Computed values

zinc beryllium sulfide ZnBeS$_{2}$ in #8, absolute temperature 600 K; r2SCAN; κ$_{L}$: 8.3 W/m-K; isotopically pure lattice thermal conductivity: 8.5 W/m-K; lattice contribution to the thermal conductivity with 100 nm grains: 4.5 W/m-K; thermal diffusivity due to phonons: 3.6 mm²/s; constant-volume volumetric heat capacity ρc_v: 2.33 MJ/(m³ K); anharmonic phonon line width in % of frequency (heat-capacity-weighted average): 1.8
AgGaSnS4 in I-4, at 600 K; r2SCAN+rVV10; κ$_{L}$: 1.2 W/m-K; isotopically pure lattice thermal conductivity: 1.2 W/m-K; lattice contribution to the thermal conductivity with 100 nm grains: 0.87 W/m-K; thermal diffusivity due to phonons: 0.68 mm²/s; constant-volume volumetric heat capacity ρc_v: 1.71 MJ/(m³ K); anharmonic phonon line width in % of frequency (heat-capacity-weighted average): 4.0
Fe2WO6 in Pbcn, at 300 K; r2SCAN+U; lattice thermal conductivity κ$_{L}$ in the a direction: 4.9 W/m-K; κ$_{ph}$ ∥ b: 3.5 W/m-K; lattice thermal conductivity κ$_{l}$ in the c direction: 6.2 W/m-K
CoWO3F2 in Cmcm, at 300 K; r2SCAN+U; lattice thermal conductivity κ$_{L}$ in the a direction: 2.8 W/m-K; κ$_{ph}$ ∥ b: 2.1 W/m-K; lattice thermal conductivity κ$_{l}$ in the c direction: 1.9 W/m-K
silver niobium oxide AgNb$_{3}$O$_{8}$ in #72, absolute temperature 300 K; r2SCAN; lattice thermal conductivity κ$_{L}$ in the a direction: 2.4 W/m-K; κ$_{ph}$ ∥ b: 2.1 W/m-K; lattice thermal conductivity κ$_{l}$ in the c direction: 1.9 W/m-K
TaMoN in P4/nmm, at 600 K; r2SCAN (remark: metallic, and in good metals electrons carry most of the heat; by PBEsol + spin-orbit coupling, their part is 63 W/(m K) at 300 K; the lattice part leaves out scattering by electrons, so may be too high); lattice thermal conductivity κ$_{L}$ in the a direction: 24 W/m-K; κ$_{ph}$ ∥ b: 24 W/m-K; lattice thermal conductivity κ$_{l}$ in the c direction: 9.2 W/m-K
AuS in C2/m, at 300 K; r2SCAN+rVV10; lattice thermal conductivity κ$_{L}$ in the a direction: 1.8 W/m-K; κ$_{ph}$ ∥ b: 24 W/m-K; lattice thermal conductivity κ$_{l}$ in the c direction: 2.1 W/m-K
CdCu$_{2}$S$_{2}$Se$_{2}$Si in #42, absolute temperature 300 K; r2SCAN; lattice thermal conductivity κ$_{L}$ in the a direction: 3.4 W/m-K; κ$_{ph}$ ∥ b: 3.8 W/m-K; lattice thermal conductivity κ$_{l}$ in the c direction: 2.9 W/m-K